Computed values

| compound | system | functional | remark | result |
|---|---|---|---|---|
| non-crystalline In–Ga–Zn oxide with [In]:[Ga]:[Zn] = 2:3:1 | O atom (neighbours Ga at 1.90 Å (which has 3 O), Zn at 1.94 Å (4 O), In at 2.13 Å (5 O); 1.94 Å from the defect) at an O vacancy (charge 0; the missing O was bonded to 2 In, 1 Ga and 1 Zn; nearest metals Ga at 1.6 Å, In at 1.7 Å, Zn at 2.1 Å, In at 2.5 Å and In at 3.5 Å), broadening of 1 eV, energy axis shifted so the ZnO peak matches experiment | LAK with a full core hole on r²SCAN geometries | such values missed their lab check; a learned potential made the glass | O K-edge absorption threshold (taken at a cross-section of 0.25 Mb) 531.37 eV; centroid energy of the O K-edge absorption spectrum between 528 and 548 eV 538.13 eV; energy of the 1st of 3 peaks in the oxygen K-edge X-ray absorption spectrum 533.0 eV; energy of the 2nd of 3 peaks in the O K-edge XANES 535.2 eV; O K-edge XANES peak position (peak 3 of 3) 540.2 eV |
| a-InGaZnO₄ cooled at a rate of 270 × 10¹² K/s | O atom (neighbours Ga at 1.90 Å (which has 4 O), Zn at 1.97 Å (4 O), In at 2.24 Å (5 O), In at 2.28 Å (6 O)), defect-free, melt-quenched sample 8, broadened by 1 eV, energy scale aligned to the experimental peak of ZnO | r²SCAN with a full core hole | such values missed their lab check; a learned potential made the glass | O K-edge absorption threshold (taken at a cross-section of 0.25 Mb) 532.53 eV; centroid energy of the O K-edge absorption spectrum between 528 and 548 eV 538.17 eV; energy of the 1st of 2 peaks in the oxygen K-edge X-ray absorption spectrum 534.8 eV; energy of the 2nd of 2 peaks in the O K-edge XANES 537.9 eV |
| non-crystalline In–Ga–Zn oxide with [In]:[Ga]:[Zn] = 4:1:1 | O atom (neighbours In at 2.02 Å (which has 5 O), In at 2.03 Å (6 O), Zn at 2.09 Å (5 O); 3.99 Å from the defect) at an O vacancy (charge +2; the missing O was bonded to 4 In; nearest metals In at 2.0 Å, In at 2.6 Å, In at 2.6 Å, In at 2.7 Å and In at 3.6 Å), broadening of 1 eV, energy axis shifted so the ZnO peak matches experiment | LAK with a full core hole on r²SCAN geometries | such values missed their lab check; a learned potential made the glass; includes a lasting rearrangement of the glass | O K-edge absorption threshold (taken at a cross-section of 0.25 Mb) 531.18 eV; centroid energy of the O K-edge absorption spectrum between 528 and 548 eV 538.42 eV; energy of the 1st of 4 peaks in the oxygen K-edge X-ray absorption spectrum 533.4 eV; energy of the 2nd of 4 peaks in the O K-edge XANES 536.7 eV; O K-edge XANES peak position (peak 3 of 4) 539.2 eV; oxygen K-edge absorption peak energy (4th of 4 peaks) 544.9 eV |
| amorphous Ga-Zn oxide (Ga:Zn = 2:1) | O atom (neighbours Ga at 1.85 Å (which has 4 O), Ga at 1.88 Å (4 O), Zn at 1.97 Å (4 O)), defect-free, quenched sample 8, rearranged to a lower form, 1 eV broadening, energy scale calibrated to ZnO's measured peak | r²SCAN with half a core hole | such values missed their lab check; a learned potential made the glass | O K-edge absorption threshold (taken at a cross-section of 0.25 Mb) 532.89 eV; centroid energy of the O K-edge absorption spectrum between 528 and 548 eV 539.02 eV; energy of the 1st of 2 peaks in the oxygen K-edge X-ray absorption spectrum 534.9 eV; energy of the 2nd of 2 peaks in the O K-edge XANES 544.7 eV |
| amorphous In-Ga oxide (In:Ga = 1:5) | O atom (neighbours Ga at 1.77 Å (which has 4 O), Ga at 1.82 Å (3 O); 2.96 Å from the defect) at an O vacancy (charge 0; the missing O was bonded to 3 Ga; nearest metals Ga at 1.5 Å, Ga at 1.5 Å, Ga at 3.4 Å, Ga at 3.7 Å and Ga at 3.7 Å), 1 eV broadening, energy scale calibrated to ZnO's measured peak | r²SCAN with a full core hole | such values missed their lab check; a learned potential made the glass; includes a lasting rearrangement of the glass | O K-edge absorption threshold (taken at a cross-section of 0.25 Mb) 531.16 eV; centroid energy of the O K-edge absorption spectrum between 528 and 548 eV 538.94 eV; energy of the 1st of 5 peaks in the oxygen K-edge X-ray absorption spectrum 532.7 eV; energy of the 2nd of 5 peaks in the O K-edge XANES 534.9 eV; O K-edge XANES peak position (peak 3 of 5) 538.0 eV; oxygen K-edge absorption peak energy (4th of 5 peaks) 541.4 eV |
| non-crystalline In–Ga–Zn oxide with [In]:[Ga]:[Zn] = 3:2:1 | O atom (of a hydroxyl; neighbours Ga at 1.92 Å (which has 4 O), In at 2.17 Å (6 O), In at 2.46 Å (6 O); H at 0.998 Å; 1.0 Å from the defect) at interstitial H (charge +1; as a hydroxyl; nearest metals Ga at 2.5 Å, In at 2.6 Å, Ga at 2.6 Å, In at 2.7 Å and In at 2.8 Å), broadening of 1 eV, energy axis shifted so the ZnO peak matches experiment | r²SCAN with half a core hole | such values missed their lab check; a learned potential made the glass | O K-edge absorption threshold (taken at a cross-section of 0.25 Mb) 534.09 eV; centroid energy of the O K-edge absorption spectrum between 528 and 548 eV 540.24 eV; energy of the 1st of 2 peaks in the oxygen K-edge X-ray absorption spectrum 536.1 eV; energy of the 2nd of 2 peaks in the O K-edge XANES 540.6 eV |
| non-crystalline In–Ga–Zn oxide with [In]:[Ga]:[Zn] = 1:4:1 | O atom (neighbours Ga at 1.82 Å (which has 4 O), Ga at 1.87 Å (5 O), Zn at 1.94 Å (4 O)), defect-free, melt-quenched sample 6, broadened by 1 eV, energy scale aligned to the experimental peak of ZnO | LAK with a full core hole on r²SCAN geometries | such values missed their lab check; a learned potential made the glass | O K-edge absorption threshold (taken at a cross-section of 0.25 Mb) 532.22 eV; centroid energy of the O K-edge absorption spectrum between 528 and 548 eV 538.72 eV; energy of the 1st of 4 peaks in the oxygen K-edge X-ray absorption spectrum 535.6 eV; energy of the 2nd of 4 peaks in the O K-edge XANES 538.8 eV; O K-edge XANES peak position (peak 3 of 4) 541.7 eV; oxygen K-edge absorption peak energy (4th of 4 peaks) 544.1 eV |
| non-crystalline In–Ga–Zn oxide with [In]:[Ga]:[Zn] = 1:1:2 | O atom (neighbours Ga at 1.85 Å (which has 5 O), In at 2.10 Å (5 O), In at 2.15 Å (6 O), Zn at 2.38 Å (5 O)), defect-free, melt-quenched sample 5, broadened by 1 eV, energy scale aligned to the experimental peak of ZnO | r²SCAN with a full core hole | such values missed their lab check; a learned potential made the glass | O K-edge absorption threshold (taken at a cross-section of 0.25 Mb) 532.22 eV; centroid energy of the O K-edge absorption spectrum between 528 and 548 eV 538.37 eV; energy of the 1st of 3 peaks in the oxygen K-edge X-ray absorption spectrum 534.5 eV; energy of the 2nd of 3 peaks in the O K-edge XANES 537.1 eV; O K-edge XANES peak position (peak 3 of 3) 539.3 eV |